rutile TiO2 [P42/mnm], biaxially strained by -3% in the (001) plane
functional: PBEsol
remark: doubtful
mean electron mass: 0.82 electron masses
measured: unstrained TiO2 (anatase, I41/amd): electron mass 1 m_e (approximate)

cubic BaTiO3, ε_[001] = -2%, uniaxial
functional: LDA
remark: doubtful: the differences between the cells may be largely numerical noise or rounding
mean electron mass: 0.54 electron masses
measured: unstrained BaTiO3 (phase not stated): electron mass 10 m_e (smallest effective mass, slightly oxygen-deficient)

tungsten molybdenum sulfide WMoS4 [R3m], ε_[11-20] = +3%, uniaxial
functional: r2SCAN+rVV10
mean electron mass: 0.64 electron masses

SnSi3O8 [P2/m], ε_[001] = -1.5%, uniaxial
functional: vdW-DF
mean electron mass: 0.47 electron masses

lead zirconium sulfide PbZrS3 [Pnma], biaxially strained by -2.4% in the (010) plane
functional: PBE
mean electron mass: 0.82 electron masses

MgO [Fm-3m], -2.4% biaxial strain in the (001) plane, other dimensions held
functional: PBE
mean electron mass: 0.36 electron masses

cadmium manganese zinc telluride CdMn2ZnTe4 [R3m], ε_[11-20] = +0.8%, uniaxial
functional: PBE
remark: doubtful: the gap is so narrow that the bands may be inverted
mean electron mass: 0.80 electron masses

InAlO3 [R3], +0.75% biaxial strain in the (0001) plane
functional: PBEsol
mean electron mass: 0.27 electron masses

barium zirconium titanium oxide Ba3ZrTi2O9 [Pmm2]
functional: PBEsol
mean electron mass: 0.71 electron masses

Mo4S3Se4Te [P3m1]
functional: r2SCAN+D3(BJ)
mean electron mass: 0.56 electron masses

AlB4N5 [R3m]
functional: r2SCAN+D4
mean electron mass: 0.50 electron masses

lutetium scandium aluminum oxide Lu2ScAlO6 [I4/m], under an applied pressure of 4 GPa
functional: PBEsol
mean electron mass: 0.91 electron masses

W2Mo2Se7Te [P3m1], biaxially strained by +3% in the (0001) plane
functional: LDA
mean electron mass: 0.46 electron masses

Sc5AlN6 [P-6m2]
functional: revPBE
mean electron mass: 0.46 electron masses

Li4SiO4 [Cmcm], keeping the Li4GeO4 lattice
functional: vdW-DF-cx
mean electron mass: 0.58 electron masses

SnGeSi2O8 [Immm], ε_[100] = -1%, uniaxial
functional: LAK
mean electron mass: 0.34 electron masses